First-principles data

formula  symmetry  case  functional  remark  result
TaSi$_{2}$  P6$_{2}$22  P substituting for Si at the (0001) stacking fault, displacement vector 1/6[2$\bar{1}$$\bar{1}$0]  r²SCAN  not checked against measurements  segregation energy at the site closest to the fault plane (negative = bound) -0.125 eV; E$_{seg}$ at the most stable site near the fault, negative for binding -0.162 eV; change in fault energy per 1% of sites, estimated for a dilute random solid solution -7.0 mJ/m²
Si  Fd$\bar{3}$m  boron replacing silicon at the intrinsic stacking fault on the (111) plane, q = -1  PBEsol on rescaled r2SCAN geometries (VASP)  not checked against measurements; may be wrong, to judge by measurements  segregation energy at the site closest to the fault plane (negative = bound) 0.051 eV; E$_{seg}$ at the most stable site near the fault, negative for binding 0.002 eV
substitutional Ag at the Co site 0.9 Å below the Co/Si-terminated CoSi(100) surface  -  Ag shifts off the site during geometry optimization  r2SCAN+rVV10 on rescaled rev-vdW-DF2 geometries  the same calculation in rev-vdW-DF2 missed its lab check on pure metals; the slab may have a lower magnetic state  E$_{segr}$ from a like site at 4.3 Å depth to this site (negative if exothermic) -1.79 eV
substitutional Mg at a top-layer Si site of the Si-terminated IrSi(011) surface  -  lattice parameters b < a < c  BEEF-vdW on rescaled rev-vdW-DF2 geometries  the same calculation in rev-vdW-DF2 missed its lab check on pure metals; reference state: a whole plane shifted sideways, so it may depend on the slab's size  E$_{segr}$ from a like site at 4.5 Å depth to this site (negative if exothermic) -1.31 eV
BN  F-43m  interstitial Li at the coherent twin boundary on (111), a rotation twin, charge +1  r²SCAN  not checked against measurements  minimum segregation energy over sites in the planar fault, for the side of the polar fault on which the defect has the lower energy, negative if bound to the fault -0.635 eV
InSb  F$\bar{4}$3m  sulfur replacing antimony at the intrinsic stacking fault on the (111) plane, q = +1  HSE06 on r2SCAN geometries (VASP)  not checked against measurements; the reference site may not be converged; uncertain by about 0.005 eV from the potential step across the fault  dopant segregation energy at the site closest to the fault plane, taken from the side of the polar fault with the lower dopant energy, negative values meaning segregation is favored -0.018 eV
Au  Fm$\bar{3}$m  Cd_Au at the unstable stacking fault along the 1/6[11$\bar{2}$] slip path on (111)  RPBE on r2SCAN geometries  not checked against measurements  segregation energy at the site closest to the fault plane (negative = bound) -0.025 eV
ZnTe  F$\bar{4}$3m  I solute atom at an Te lattice site, coherent TB on (111),, ortho-twin, in the +1 charge state  r²SCAN  not checked against measurements  dopant segregation energy at the site closest to the fault plane, taken from the side of the polar fault with the lower dopant energy, negative values meaning segregation is favored -0.013 eV
IrAl  Pm-3m  Ir vacancy at the antiphase boundary on (110), with a shift of 1/2[1-11], after sliding sideways from the ideal structure  PBEsol on r2SCAN geometries  not checked against measurements; the reference site may not be converged  segregation energy at the site closest to the fault plane (negative = bound) 0.526 eV
GaN  F$\bar{4}$3m  cadmium replacing gallium at the intrinsic stacking fault on the (111) plane, q = -1  r²SCAN  not checked against measurements  dopant segregation energy at the site closest to the fault plane, taken from the side of the polar fault with the lower dopant energy, negative values meaning segregation is favored 0.097 eV; dopant segregation energy at the most favorable site near the fault, taken from the side of the polar fault with the lower dopant energy, negative values meaning segregation is favored -0.010 eV
SiC  F$\bar{4}$3m  titanium replacing silicon at the intrinsic stacking fault on the (111) plane, q = 0  PBEsol on rescaled r2SCAN geometries (VASP)  not checked against measurements  segregation energy at the site closest to the fault plane (negative = bound) -0.062 eV; E$_{seg}$ at the most stable site near the fault, negative for binding -0.071 eV
GaP  F$\bar{4}$3m  Tl substituting for Ga at the (110) antiphase boundary, after shear displacement parallel to the boundary plane, starting from the ideal structure, defect charge q = 0  r2SCAN (VASP)  not checked against measurements; the reference site may not be converged  segregation energy at the site closest to the fault plane (negative = bound) -0.270 eV
ZnO  P6$_{3}$mc  substitutional In on the Zn site at the (10$\bar{1}$0) IDB*, q = +1  r²SCAN  not checked against measurements  segregation energy at the site closest to the fault plane (negative = bound) 0.018 eV; E$_{seg}$ at the most stable site near the fault, negative for binding -0.030 eV
InP  F$\bar{4}$3m  Cd substituting for In at the (110) antiphase boundary, after shear displacement parallel to the boundary plane, starting from the ideal structure, defect charge q = -1  r²SCAN  not checked against measurements; the reference site may not be converged  segregation energy at the site closest to the fault plane (negative = bound) 0.155 eV; E$_{seg}$ at the most stable site near the fault, negative for binding -0.075 eV
ScAl$_{3}$  Pm$\bar{3}$m  substitutional Mo on the Sc site at a superlattice intrinsic stacking fault on the (111) plane, displacement vector 1/3[$\bar{1}$$\bar{1}$2]  PBEsol on r2SCAN geometries  not checked against measurements  segregation energy at the site closest to the fault plane (negative = bound) -0.181 eV
F in place of one Si atom 2.6 Å below the Si/Ti-terminated Ti5Si3(0001) surface  -  F relaxes off the site  RPBE on rescaled rev-vdW-DF2 geometries  the same calculation in rev-vdW-DF2 missed its lab check on pure metals; reference state: run without spin, though it may be magnetic  E$_{segr}$ from a like site at 5.1 Å depth to this site (negative if exothermic) -0.14 eV